{"formula": "Hf3RuZn2", "case": "(110) film, about 9 Å thick, with Os for the outermost Ru", "xc": "r²SCAN", "WF [eV]": 4.4}